Crystal & Symmetry & Case & Functional & Remark & Magnetic moment per atom [μB per atom] \\
\hline
Cs2KCuF6 & Fm-3m & -2.4% biaxial strain in the (111) plane, other dimensions held & WC & - & 0.20 \\
RuNiMgGa & F$\bar{4}$3m, No. 216 & in the unit cell of RuNiZnGa & rVV10 & - & 0.00 \\
Rb$_{2}$VCl$_{3}$F & Immm, No. 71 & +0.8% axial strain in the [001] direction & mBEEF & not the ground state & 0.43 \\
RuLaBa$_{2}$O$_{6}$ & R$\bar{3}$ & +1% uniaxial strain along [11-20] & WC & not the ground state & 0.30 \\
Ti$_{2}$CuAl$_{3}$ & R$\bar{3}$m, No. 166 & +0.75% (11$\bar{2}$0) biaxial strain & LDA & - & 0.00 \\
CaMnF$_{6}$ & R$\bar{3}$, No. 148 & -3% axial strain in the [0001] direction & HSE06 & - & 0.38 \\
Y$_{3}$Co$_{2}$Ni & P4/mmm, No. 123 & - & HISS & - & 0.21 \\
Cd2MnS3 & P63mc & +3% biaxial strain in the (11-20) plane, other dimensions held & PBE0 & not the ground state & 0.83 \\